Simulation summary

PET-MAD-S 1.6 (machine-learned potential) run on rhombohedral MgCdGeSiO6 (R3, #146), ε_biax = -3% in the (0001) plane finished: strain energy = 28.83 meV/atom, average in-plane stress (tensile positive) = -15.86 GPa
CHGNet 0.3.0 (machine-learned potential) run on rhombohedral KNaF2 (R-3m, #166), [11-20]–[0001] shear strain: +2.25% finished: strain energy = 0.463 meV/atom, stress in shear = 0.402 GPa
SevenNet-l3i5 (machine-learned potential) run on rhombohedral PdAu (R-3m, #166), ε_biax = +0.75% in the (0001) plane finished: strain energy = 1.145 meV/atom, average in-plane stress (tensile positive) = 1.449 GPa
rigid-ion Morse (force field) run on Zn2Al2O5 (P63/mmc), -1% biaxial strain in the (10-10) plane finished: strain energy = 1.165 meV/atom, average in-plane stress (tensile positive) = -1.841 GPa
PET-OMat-S (machine-learned potential) run on MgSnSeTe (P4/mmm), -1.5% uniaxial strain along [110] finished: strain energy = 2.183 meV/atom, σ (uniaxial, tension positive) = -1.733 GPa
SevenNet-l3i5 (machine-learned potential) run on orthorhombic MnFe2Pd2Ni7 (Pmm2, #25), +1.6% uniaxial strain parallel to [010] finished: strain energy = 1.280 meV/atom, σ (uniaxial, tension positive) = 2.173 GPa
PBEsol run on tetragonal KNbO3 (P4mm, #99), -1.5% uniaxial strain parallel to [110] finished: strain energy = 2.300 meV/atom, σ (uniaxial, tension positive) = -3.908 GPa
PET-MAD-S 1.6 (machine-learned potential) run on orthorhombic BaAg2TiSe4 (I222, #23), ε_biax = -3% in the (010) plane finished: strain energy = 8.451 meV/atom, average in-plane stress (tensile positive) = -1.710 GPa
RPBE run on YNbO4 (P2/c), +2% biaxial strain in the (010) plane finished: strain energy = 8.275 meV/atom, average in-plane stress (tensile positive) = 4.914 GPa
RPBE run on ZnO (P42/mnm), +1% uniaxial strain along [001] finished: strain energy = 0.402 meV/atom, σ (uniaxial, tension positive) = 0.860 GPa
PET-MAD-S 1.6 (machine-learned potential) run on cubic MgO (Fm-3m, #225), ε_biax = -0.8% in the (001) plane finished: strain energy = 1.349 meV/atom, average in-plane stress (tensile positive) = -2.950 GPa
MACE-MPA-0 (machine-learned potential) run on orthorhombic HfNb3O8 (Cmmm, #65), uniaxial ε_[100] = +1.6%, ε_⊥ = 0 finished: strain energy = 3.745 meV/atom, σ (uniaxial, tension positive) = 5.937 GPa